DFT results

CaMgGa2 (P4/mmm), Al substituting for Mg, 1 in 8 by r2SCAN+D3(BJ)-ATM -> average DOS within approximately ±0.4 eV of the Fermi level 0.303 states/eV per atom
tetragonal ZrPd₆Zn (P4/mmm, tetragonal), neutral Pd on the Zn site, 32-atom supercell by HSE -> average DOS within approximately ±0.4 eV of the Fermi level 0.402 states/eV per atom
cubic La₄Pt₃Au (Pm3̄m, cubic) by r²SCAN -> average DOS within approximately ±0.4 eV of the Fermi level 0.502 states/eV per atom
cubic CrIr₃ (Pm3̄m, cubic) by BLYP -> average DOS within approximately ±0.4 eV of the Fermi level 0.781 states/eV per atom, spin polarisation in the vicinity of the Fermi level 34.52 %, highest spin moment of any atom 1.671 μ_B
trigonal VSiC₂ (P3m1, trigonal), neutral C vacancy (site 4 of 6), 48-atom supercell by LDA -> average DOS within approximately ±0.4 eV of the Fermi level 0.446 states/eV per atom
tetragonal YIrAl₄Si₂ (P4/mmm, tetragonal), Ni atom occupying an Ir lattice site, 1 in every 4 substituted by MS-PBEl -> average DOS within approximately ±0.4 eV of the Fermi level 0.304 states/eV per atom
orthorhombic CoAl₃ (Cmcm, orthorhombic), neutral interstitial B, 24-atom supercell by MS1 -> average DOS within approximately ±0.4 eV of the Fermi level 0.326 states/eV per atom
cubic Ba₂CaRuO₆ (Fm3̄m, cubic) by PBEsol+SOC (remark: not the ground state) -> average DOS within approximately ±0.4 eV of the Fermi level 0.414 states/eV per atom, highest spin moment of any atom 1.156 μ_B, maximum absolute site-resolved orbital moment m_orb 0.065 μ_B
tetragonal Sc₂RuZn₄ (P4/nmm, tetragonal), Cu atom occupying a Zn lattice site, 1 in every 16 substituted by HSE -> average DOS within approximately ±0.4 eV of the Fermi level 0.277 states/eV per atom
orthorhombic WAl₃ (Pmm2, orthorhombic) by r2SCAN+rVV10 -> average DOS within approximately ±0.4 eV of the Fermi level 0.312 states/eV per atom
La2PTe (R-3m) by vdW-DF3-opt2 -> average DOS within approximately ±0.4 eV of the Fermi level 0.409 states/eV per atom
D88 Ti₅Si₃, Ag atom occupying a Ti lattice site (8-fold site), 1 in every 30 substituted by r2SCAN+SOC -> average DOS within approximately ±0.4 eV of the Fermi level 0.660 states/eV per atom
rhombohedral Li₂BaMg₂Si₂ (R3̄m, rhombohedral), Ga atom occupying a Li lattice site, 1 in every 14 substituted by GGA-PBEsol -> average DOS within approximately ±0.4 eV of the Fermi level 0.186 states/eV per atom
Ca3MgPd8 (Cm) by TM -> average DOS within approximately ±0.4 eV of the Fermi level 0.547 states/eV per atom
orthorhombic Sc₂Pt₃IrGe₄ (C222, orthorhombic), Al atom occupying a Ge lattice site (site 1 of 3), 1 in every 12 substituted by TM -> average DOS within approximately ±0.4 eV of the Fermi level 0.458 states/eV per atom
cubic U₃Bi₄ (I4̄3d, cubic), Pb atom occupying a Bi lattice site, with 12.5% lead by GGA-PBEsol -> average DOS within approximately ±0.4 eV of the Fermi level 2.830 states/eV per atom, spin polarisation in the vicinity of the Fermi level 77.51 %, total magnetic moment per cell 13.28 μ_B, highest spin moment of any atom 2.091 μ_B